First-principles data

We ran HISS on interstitial hydrogen in amorphous indium hafnium oxide (In:Hf = 5:1) (remark: a learned potential made the glass; not checked against measurements) and found that its SD over samples of ε(+1/-1) (most stable site for each charge, hydride only at q = -1) is 0.12 eV.